Calculated properties

[HSE06-D3(BJ)//r2SCAN+rVV10] GaF3(01-12) at its fivefold site, reaction Ga* + 3 F* + H(Me2amd)(g) → Ga vacancy + GaF2(Me2amd)(g) + HF(g) (Me2amd = N,N'-dimethylacetamidinate) at a top Ga atom (originally bonded to 5 F), 2.01 nm² cell (remark: r2SCAN+rVV10 missed its lab check on which materials etch): total reaction energy per atom removed = 3.46 eV
[rev-vdW-DF2//r2SCAN+rVV10] MgCl₂ (101̄4), reaction Mg* + 2 Cl* + 2 CH3CN(g) → Mg vacancy + MgCl2(CH3CN)2(g) at a top Mg atom (originally bonded to 5 Cl), periodic surface cell, 1.56 nm² in area (remark: not checked against measurements): total reaction energy per atom removed = 1.28 eV
[HSE06-D3(BJ)//r2SCAN+rVV10] NiF₂ bulk [P42/mnm], etch reaction NiF2(s) + 2 HCl(g) → NiCl2(g) + 2 HF(g) (remark: only r2SCAN+rVV10 has a lab check's verdict): total reaction energy per atom removed = 2.04 eV
[rev-vdW-DF2//r2SCAN+rVV10] δ-ZnCl₂(100) surface, reaction Zn* + 2 Cl* + 2 HCOOH(g) → Zn vacancy + Zn(HCOO)2(g) + 2 HCl(g) at a top Zn atom (originally bonded to 4 Cl), periodic surface cell, 1.82 nm² in area (remark: r2SCAN+rVV10 missed its lab check on which materials etch): total reaction energy per atom removed = 3.09 eV
[HSE06-D3(BJ)//r2SCAN+rVV10] SnF₄ (001), reaction Sn* + 4 F* + H2(g) → Sn vacancy + SnHF3(g) + HF(g) at a top Sn atom (originally bonded to 6 F), periodic surface cell, 1.65 nm² in area (remark: r2SCAN+rVV10 missed its lab check on which materials etch): total reaction energy per atom removed = 3.98 eV
[r2SCAN+rVV10] α-AlF3(01-12) at its fivefold site, reaction Al* + 3 F* + Sn(acac)2(g) → Al vacancy + AlF2(acac)(g) + SnF(acac)(g) at a top Al atom (originally bonded to 5 F), 1.92 nm² cell (remark: this method missed its lab check on which materials etch): total reaction energy per atom removed = 4.27 eV
[RPBE//r2SCAN+rVV10] bare (010) surface of β-Ga₂O₃, reaction Ga* + 3 HCl(g) + 2 NH3(g) → Ga vacancy holding 3 H + GaCl3(NH3)2(g) at a top Ga atom (originally bonded to 3 O), periodic surface cell, 1.37 nm² in area (remark: not checked against measurements; the surface is metastable, as it has a lower form): total reaction energy per atom removed = -5.34 eV
[HSE06-D3(BJ)//r2SCAN+rVV10] LiF (100), reaction Li* + F* + H(Me2amd)(g) → Li vacancy + Li(Me2amd)(g) + HF(g) (Me2amd = N,N'-dimethylacetamidinate) at a top Li atom (originally bonded to 5 F), periodic surface cell, 1.18 nm² in area (remark: r2SCAN+rVV10 missed its lab check on which materials etch): total reaction energy per atom removed = 4.61 eV
[HSE06-D3(BJ)//r2SCAN+rVV10] bulk ZnF2 [P42/mnm], etch reaction ZnF2(s) + 2 CH3OH(g) → Zn(OCH3)2(g) + 2 HF(g) (remark: only r2SCAN+rVV10 has a lab check's verdict): total reaction energy per atom removed = 3.35 eV
[RPBE//r2SCAN+rVV10] MnCl2(10-14), reaction Mn* + 2 Cl* + CO(g) → Mn vacancy + MnCl2(CO)(g) at a top Mn atom (originally bonded to 5 Cl), 1.58 nm² cell (remark: not checked against measurements): total reaction energy per atom removed = 0.85 eV
[rev-vdW-DF2//r2SCAN+rVV10] ZrF₄ bulk [C2/c], etch reaction ZrF4(s) + HBr(g) → ZrF3Br(g) + HF(g) (remark: only r2SCAN+rVV10 has a lab check's verdict): total reaction energy per atom removed = 2.12 eV
[rev-vdW-DF2//r2SCAN+rVV10] fluorinated monoclinic HfO2(-111), with 18.3 F per nm², reaction Hf* + 4 F* + CF3COOH(g) → Hf vacancy + HfF3(CF3COO)(g) + HF(g) at a top Hf atom (originally bonded to already come out onto the surface, 6.3 Å from its site, and has 6 F), in a rebuilt form of the surface, 1.31 nm² cell (remark: r2SCAN+rVV10 missed its lab check on which materials etch; the surface has many rebuilt forms, and lower ones may exist; the surface is metastable, as it has a lower form): total reaction energy per atom removed = 2.56 eV